compound & case & method & remark & WBI(Co–Br) & smallest Wiberg bond order among the Co–OH2 bonds & highest WBI among the Co–H2O bonds \\
\hline
[CoBr(H2O)5]²⁺ dissolved in water & octahedral, spin multiplicity 1 & ωB97M-V/SMD//B3LYP-D4 with no outer waters & a species may have a lower form & 0.64 & 0.26 & 0.35 \\